| Crystal | Symmetry | System | Theory | Remark | Result |
|---|---|---|---|---|---|
| clean (001) face of TiSi2 in the C54 structure | - | Al atom (in AlCl3; bonded to 3 Cl, and to 2 Si and 2 Ti of the surface) of reacted AlCl3 (inserted into a surface bond), coverage 0.64 × 10¹⁴ cm⁻² | r2SCAN+rVV10 | the thin slab distorts; the surface is metastable, as it has a lower form; other products may be lower | length of the shortest aluminum–chlorine bond 2.29 Å; largest bonded Al–Cl distance 2.32 Å; shortest Al–Si bond length to the surface 2.57 Å; largest Al(adsorbate)–Si(surface) bond distance 2.65 Å; shortest Al–Ti bond length to the surface 2.89 Å; largest Al(adsorbate)–Ti(surface) bond distance 3.04 Å |
| amorphous HfO2 with 6.7 OH per nm² | - | reaction O-[C5H13O2Si]* + Hf(OtBu)4 → O-Hf(OtBu)3* + [C5H13O2Si]OtBu* (Hf(OtBu)4 = tetrakis(tert-butoxo)hafnium) at a full inhibitor layer of trimethoxy(propyl)silane (bound by Si(nPr)(OMe)3 + H* → SiC5H13O2* + CH4O; 2.5 per nm²), 1.19 nm² cell | r2SCAN+rVV10 | an unconfirmed saddle; one patch of a glass that a learned potential made | Bader charge on the reacting Si atom in the transition state 3.19 e; Bader charge on the reacting Hf atom in the transition state 2.67 e |
| amorphous In-Zn oxide (In:Zn = 1:5) | - | Zn atom (bonded to 4 O; 3.95 Å from the defect) at an O vacancy holding one H (charge +1; as H on metal; the missing O was bonded to 4 Zn; nearest metals Zn at 2.0 Å, Zn at 2.1 Å, Zn at 2.2 Å, Zn at 2.6 Å and Zn at 3.6 Å) | r²SCAN | not checked against measurements; a learned potential made the glass; includes a lasting rearrangement of the glass; without the cell's charged background, about 0.2 eV higher per unit of positive charge; with the core hole its sign may differ | Zn 1s binding energy shift in the initial-state approximation, relative to the Zn mean in the pristine film -0.22 eV; initial-state zinc 1s core-electron binding energy minus that of the same atom without the defect 0.37 eV |
| CsCl-type RuAl(110) / CsCl-type IrAl(110) junction | - | lowest layer listed first, strain within 0.2%, close-packed rows parallel | PBEsol + Landauer transport | the same calculation in r2SCAN missed its lab check on sharp joins of pure metals; an idealized interface | resistance–area product (RA) 3.78 fΩ m²; mean electron reflectivity (incidence from the lower RuAl) 87.2 %; mean electron reflection probability for incidence from the upper IrAl 45.9 %; area-normalized Landauer conductance 0.1759 ×10¹⁵ S/m² |
| polar orthorhombic (space group No. 29) ZrO2 co-substituted with Y (6.25% of cation sites) and Ge (3.12% of cation sites) plus compensating O-site vacancies (1.56% of O sites) | - | fully relaxed Zr29Y2GeO63 supercell, one special quasi-random structure | HSE | not checked against measurements | cell parameter a 5.271 Å; cell parameter b 5.075 Å; c-axis lattice constant 5.105 Å |
| dissociation of SiH2N(C(CH3)(NCH(CH3)2))(CH(CH3)2)* into iPr-amd* and SiH2* on Ni-terminated δ-Ni2Si(100) (b < a < c setting) | - | iPr-amd: N,N'-diisopropylacetamidinate | harmonic transition-state theory on optB88-vdW//rev-vdW-DF2 | the same calculation in rev-vdW-DF2 missed its lab check on barriers | lg(k_fwd/s⁻¹) at 200 °C 7.4; lg(k_fwd/s⁻¹) at 300 °C 8.3; lg(k_fwd/s⁻¹) at 400 °C 9.0; log10(k_rev/s⁻¹) at 300 °C, per site at unit coverages 8.6 |
| Be/Ge co-substituted wurtzite GaN with cation-site fractions of 8.33% Be and 8.33% Ge | - | zero external stress, random alloy modelled by one Ga40Be4Ge4N48 SQS, no domain walls | r2SCAN+rVV10 | not checked against measurements | piezoelectric tensor element e33 0.67 C m⁻²; piezoelectric tensor element e31 -0.40 C m⁻²; piezoelectric tensor element e15 -0.26 C m⁻²; substrate-clamped piezoelectric coefficient (e31,f) -0.56 C m⁻² |
| BH3 adsorbed on the Mo (110) facet | - | - | detailed balance with unit sticking on r2SCAN+rVV10//rev-vdW-DF2 | the same calculation in rev-vdW-DF2 missed its lab check on binding energies | common logarithm of the desorption rate coefficient k_des in s⁻¹ at 200 °C -16.7; common logarithm of the desorption rate coefficient k_des in s⁻¹ at 300 °C -10.9; common logarithm of the desorption rate coefficient k_des in s⁻¹ at 400 °C -6.8 |
| interstitial H in amorphous In-Ga-O with an In/Ga atomic ratio of 1/5 | - | charge state q = -1, hydroxyl with r(O–Ga) = 1.97, 2.09, 2.25 Å and r(H···O) = 2.3 Å to the next O | r²SCAN | a learned potential made the glass; this method's wavenumbers just missed their lab check | ν_O-H (harmonic) 3746 cm⁻¹; d(O–H) 0.964 Å; QTAIM charge of H 0.59 e |
| reaction SnH3(OH)(g) + e⁻ → SnH2(OH)⁺(g) + H(g) + 2e⁻ | - | - | ωB97M-V//ωB97X-D3(BJ) | not checked against measurements | Eth (thermochemical, 0 K) 10.59 eV |
| interstitial Ti in amorphous Ta50N32O18 | - | relaxation started from the biggest holes in the network, averaged over sites | RPBE on r2SCAN geometries | not checked against measurements; a learned potential made the glass; the glass settled further at some sites | E_sol vs. bulk Ti -0.98 eV |
| gaseous TaO(OH) | - | name: hydroxooxotantalum | ωB97M-V//ωB97X-D3(BJ) | - | Ta 5d character of the excess-electron orbital in the relaxed anion 75 %; Ta 6s character of the excess-electron orbital in the relaxed anion 11 %; O 2p character of the excess-electron orbital in the relaxed anion 5 %; fraction of the excess-electron orbital not spanned by the occupied free-atom shells at the anion equilibrium geometry 8 %; rms radius of the added electron's orbital at the anion equilibrium geometry 1.5 Å |
| Ti3SiC2 MAX phase | - | - | r2SCAN with spin–orbit coupling | not checked against measurements | specific Sharvin conductance, (0001) plane 0.451 ×10¹⁵ S/m²; specific Sharvin conductance, (10-10) plane 0.465 ×10¹⁵ S/m²; specific Sharvin conductance, (11-20) plane 0.468 ×10¹⁵ S/m²; specific Sharvin conductance, (10-11) plane 0.474 ×10¹⁵ S/m²; mean ballistic G/A, averaged over all planes 0.488 ×10¹⁵ S/m² |
| gas-phase dissociative ionization e⁻ + ZnEt(NCO) → Zn(NCO)⁺ + C2H5 + 2 e⁻ | - | - | r2SCAN-D4//ωB97X-D3(BJ) | not checked against measurements | Eth (thermochemical, 0 K) 11.87 eV |
| gas-phase reaction SiH3(NHEt) → SiH3(NH2) + C2H4 | - | - | r2SCAN-D4//PBE0-D3(BJ) | not checked against measurements | ΔH‡ (298 K), one step 282.6 kJ mol⁻¹ |
| interstitial H near the interface of Al2O3 on As-terminated In0.5Ga0.5As(001) | - | within the In0.5Ga0.5As layer, 1.6 Å from In0.5Ga0.5As–Al2O3 interface 2 at that layer's lower (001) face, As termination, bonding to 1 As at net charge +1 and 1 As at -1 | TASK | one site in one model; its depth differs with its charge; the same calculation in HSE06 missed its lab check | U_eff (q = 0) -0.37 eV |
| CoCp(CO)2 adsorbed on bare Ir(111) | - | coverage 0.98 per nm², reacted: split into CoC5H5 (on Ir) and 2 × CO (on Ir), 2 Co-C bonds opened | r2SCAN+rVV10 | this method missed its lab check; other products may be lower | E_ads for reactive adsorption from the gas phase (negative if exothermic) -4.48 eV |
| 3C-SiC | - | silicon-site vacancy, μ_tot(q = 0) = 0 μB, μ_tot(q = -1) = 1 μB, q = -1 in a metastable atomic configuration | r²SCAN | the spin is unsure; may be a broken-symmetry spin state; such energies were too low in their lab check | vertical emission energy for radiative capture of an electron by the defect in charge state 0 0.32 eV; Franck-Condon photoionization energy for electron release from charge -1 0.78 eV; vertical optical emission energy, defect to valence band, charge -1 before capture 0.94 eV; E_abs for hole photoemission to the valence band from q = 0 (vertical) 1.41 eV |
| Si | Fd-3m, no. 227 | Sn substituting for Si at the interstitial-type Frank partial, Burgers vector 1/3⟨111⟩, line along ⟨110⟩, fault plane (111), core structure: 5/7 ring, with every atom fourfold, one defect per 15.4 Å of line | r²SCAN | this method missed its lab check | binding energy to the dislocation (positive = attractive) at a Fermi level 0.16 eV above the VBM 0.68 eV; binding energy to the dislocation (positive = attractive) at a Fermi level 0.42 eV above the VBM 0.68 eV |
| SrNbO3/t-PbTiO3 (P4mm)/SrNbO3 (001) junction with SrO-terminated electrodes at zero bias (short circuit) | - | 17 cation-containing layers, TiO2 facing the electrodes, cubic SrNbO3 perovskite strained into registry with the film, atomically abrupt, monodomain | RPBE on r2SCAN+rVV10 geometries | the same calculation in r2SCAN+rVV10 missed its lab check; sensitive to the k-mesh; carriers spilled into the film in r2SCAN+rVV10, so barriers and fields reflect a pinned band edge, not the interface; includes any change in the interface's bonding | change in electron Schottky barrier height on polarization reversal (P away from minus toward the electrode) 0.53 eV |
| InGaZnO4 (R3m) with [Ta_Ga] = 7.7×10²⁰ cm⁻³ (6.25% of all Ga sites) | - | crystal with separate Ga and Zn layers, neutral dopants in a periodic supercell, undoped r2SCAN lattice parameters, without SOC | TASK on r2SCAN geometries | not checked against measurements | Fermi level position above the CBM 1.295 eV |
| unsupported 5-cation-layer ZrO2 (101) slab cleaved from the centrosymmetric orthorhombic Pbcn phase | - | indexed with a = 5.0 Å, b = 5.6 Å, c = 5.2 Å, no adsorbates | r2SCAN+rVV10 | not checked against measurements | energy of the parent bulk crystal relative to the bulk monoclinic (P21/c) phase 142.5 meV per cation |
| the gas-phase reaction SiH3(NEt2) → SiH2(NEt2) + H | - | - | a collision-limit estimate on r2SCAN-D4//PBE0-D3(BJ) | not checked against measurements | log10(k∞,max/s⁻¹) at 200 °C -21.9; log10(k∞,max/s⁻¹) at 300 °C -15.1; log10(k∞,max/s⁻¹) at 400 °C -10.3 |
| a regular C-C bond with added 2 F near the interface of SiO2 on the polar faces of 4H-SiC (model 4) | - | 1.1 Å into the 4H-SiC from interface 1, the Si face, (0001), of 4H-SiC against SiO2 | r²SCAN | one site in one model; the defect moves or rebonds away from this site; not checked against measurements | passivation energy E_pass vs. F2 molecules at EF = Ev + Eg/2 of 4H-SiC (exothermic if negative) -3.48 eV; passivation reaction energy (negative if exothermic) from 2 HF, releasing H2 (Fermi level at mid-gap of 4H-SiC) 2.16 eV |